According to HISS, a neutral F vacancy (site 1 of 3) in Na3FeF6 (space group P21/c) (40-atom cell) (remark: doubtful) has a calculated largest gap near EF of 1.613 eV.
At the DFT-LDA level, a Sb dopant on a Ca site in cubic Ca1 F6 Mn1 (space group Fm-3m) (sublattice concentration 1/4) shows a net spin magnetisation per cell of 15 Bohr magnetons and a largest single-site spin moment (m_max) of 3.054 Bohr magnetons.